r²SCAN predicts that MnIrPdAl (#119) has a bulk modulus B0 of 196 GPa. r²SCAN gives ScCu5Au6 (#65) a scandium 3d density of states at the Fermi energy per eV per scandium atom of 0.92, a copper 3d density of states at the Fermi energy per eV per copper atom of 0.11 and a gold 5d density of states at the Fermi energy per eV per gold atom of 0.10. r²SCAN predicts that Cm(CN2)Cl (#11) has a density of states effective mass for electrons of 12 m₀, a conduction band effective density of states Nc at 300 K of 1.1e+21 cm⁻³, an E(next same-spin CB) − E(lowest CB) of 0.00 eV, a hole effective mass mh* of 2.6 m₀, a mdh* of 6.5 m₀ and an effective DOS Nv (T = 300 K) of 4.2e+20 cm⁻³. r2SCAN shifted to the HSE06 gap predicts that CrSnSe2 (#1) has a theoretical absorption onset relative to the band gap of 0.25 eV, a direct absorption onset at α = 10 μm⁻¹ of 1.85 eV, a linear absorption coefficient (direct transitions, 589 nm) of 15 per μm and an ideal PCE at 0.5 μm absorber thickness (direct transitions only) of 25.8 %. r²SCAN predicts that CsN3O4 (#29) has a me* along b of 24 m₀ and a me*[001] of 27 m₀. r²SCAN gives Ta4Nb5 (#139) an E_form of 0.0 eV atom⁻¹. r²SCAN predicts that Si(SeO3)2 (P21/c) has an energy above the convex hull of 13 meV/atom, an energy of cohesion of 4.44 eV atom⁻¹ and a theoretical density of 3.96 g/cm^3. r2SCAN shifted to the HSE06 gap predicts that LiSrAsS3 (P21/c) has a theoretical absorption onset relative to the band gap of 0.36 eV, a direct absorption onset at α = 10 μm⁻¹ of 3.48 eV, a linear absorption coefficient (direct transitions, 589 nm) of 0.00 per μm and an ideal PCE at 0.5 μm absorber thickness (direct transitions only) of 4.2 %.